{"formula": "InAl2N3", "sg": "P63mc", "xc": "PET-MAD-S 1.6+D3(BJ) (machine-learned potential)", "atomic volume [Å³/atom]": 12}